Calculated properties

Formula  Space group  Case  Theory  Remark  Net spin moment of the cell [μB]  Largest spin moment on one atom [μB]
ordered GaP₀.₇₅As₀.₂₅  P222₁  Ge_As, 1 out of 4  r2SCAN+D3(BJ)  doubtful  0.222  0.053
silicon disulfide  P2₁/c  In_Si, In doping level: 6.25%  MS0  -  0.998  0.216